DFT results

At the DFT-HSE06 level, N on O's site next to a vacancy of In in InGaZnO4 in P2/m (Ga and Zn ordered in rows, charge 0, spin 1, on the In site with 6 O at a mean 2.19 Å and the O site with 1 Ga and 3 In at a mean 2.15 Å, about C1 symmetry, nucleus: Ga with 5 O at 1.86 to 2.09 Å, 4.49 Å from the atom with the most spin) (remark: the isotropic part lacks core polarization) shows a smallest-magnitude principal value of the ⁶⁹Ga hyperfine tensor of -1.77 MHz, a middle principal value of A(⁶⁹Ga) by magnitude of -2.20 MHz and a principal value of A(⁶⁹Ga) with the greatest magnitude of -2.41 MHz.
According to DFT-HSE06, a defect pair of Ga-site B and a Ga monovacancy in wurtzite gallium nitride (charge -2, spin 1/2, about C1 symmetry, nucleus: Ga with 4 N at 1.92 to 2.00 Å, 3.26 Å from the atom with the most spin) (remark: the isotropic part lacks core polarization) has a smallest-magnitude principal value of the ⁶⁹Ga hyperfine tensor of -4.72 MHz, a middle principal value of A(⁶⁹Ga) by magnitude of -5.96 MHz and a principal value of A(⁶⁹Ga) with the greatest magnitude of -6.87 MHz.
According to DFT-HSE06, N on O's site next to N on O's site in β-Ga2O3 in C2/m (charge -1, spin 1/2, on the O site with 3 Ga at a mean 1.87 Å and the O site with 3 Ga at a mean 1.87 Å, about C2h symmetry, nucleus: Ga with 1 N at 1.90 Å and 5 O at 1.97 to 2.15 Å, 1.9 Å from the atom with the most spin, mean of 2 alike) (remark: this charge is never the stable one; the isotropic part lacks core polarization) has a smallest-magnitude principal value of the ⁶⁹Ga hyperfine tensor of -78.7 MHz, a middle principal value of A(⁶⁹Ga) by magnitude of -84.2 MHz and a principal value of A(⁶⁹Ga) with the greatest magnitude of -84.4 MHz.